First-principles data

Within PET-MAD-S 1.6+D3(BJ) (machine-learned potential), Pb2Sn3Si3 (P3m1) (-0.5% equibiaxial strain in (10-10)) is found to have a volume of 30.2 Å³ per atom.